Simulation summary

rVV10 run on monoclinic SiP (space group C2/m) finished: D_calc = 2.342 g/cm3, mean nearest-neighbour (NN) spacing = 2.294 Å, lattice parameter a = 15.74 Å, cell length b = 3.568 Å, unit cell dimension c = 9.315 Å, β (conventional cell) = 106.0 degrees [measured: SiP (Cmc21): density = 2.4 g/cm³ (powder)]
DFT (PBEsol) run on W2PtAl5 (space group P4/mmm) finished: D_calc = 9.631 g/cm3, mean nearest-neighbour (NN) spacing = 2.714 Å, lattice parameter a = 3.838 Å, unit cell dimension c = 8.165 Å, average of the 12 shortest interatomic distances from the Pt site = 2.742 Å
rev-vdW-DF2 run on tetragonal Sn2ZrPb3O9 (space group P4mm) finished: D_calc = 8.522 g/cm3, mean nearest-neighbour (NN) spacing = 2.155 Å, lattice parameter a = 4.131 Å, unit cell dimension c = 12.49 Å, average distance from the Sn site to the atoms in its nearest-neighbour shell = 2.007 Å
DFT (PBEsol) run on orthorhombic TaGaO4 (space group Cmc21), at 5 gigapascals finished: D_calc = 7.265 g/cm3, mean nearest-neighbour (NN) spacing = 1.889 Å, average of the 7 shortest interatomic distances from the Ga site = 2.238 Å
DFT (PBE) run on cubic perovskite SnCsF3 finished: D_calc = 4.615 g/cm3, mean nearest-neighbour (NN) spacing = 2.602 Å, lattice parameter a = 4.807 Å, average of the 6 shortest interatomic distances from the Sn site = 2.403 Å
DFT (PBEsol) run on CaLi2ZrS4 (space group Pc) finished: D_calc = 2.991 g/cm3, mean nearest-neighbour (NN) spacing = 2.544 Å, lattice parameter a = 6.687 Å, cell length b = 7.423 Å, unit cell dimension c = 6.383 Å, β (conventional cell) = 106.6 degrees
DFT (PBE) run on NiCuSnBi (space group Pmm2) finished: D_calc = 9.461 g/cm3, mean nearest-neighbour (NN) spacing = 2.603 Å, lattice parameter a = 4.183 Å, cell length b = 5.196 Å, unit cell dimension c = 7.267 Å, average of the 8 shortest interatomic distances from the Ni site = 2.668 Å
r2SCAN meta-GGA run on alpha-SnCsI3 (space group Pm-3m), +1% uniaxial deformation along [001] finished: D_calc = 4.282 g/cm3, mean nearest-neighbour (NN) spacing = 3.383 Å, distance from tin to the closest atom in its first coordination shell = 3.118 Å, longest Sn–neighbour distance in the first coordination sphere = 3.153 Å, mean transverse strain ε_trans = -0.114 %